CeTeCl (space group Pnma), (101) surface, ending in Cl over Ce by r2SCAN+rVV10 → local magnetic moment of the topmost Ce atoms 1.02 μB
MnPS3 (space group C2/m), (011) surface, ending in half a plane of S over half a plane of S, MnP, half a plane of S and 2 S by r2SCAN+rVV10 → local magnetic moment of the topmost Mn atoms 4.23 μB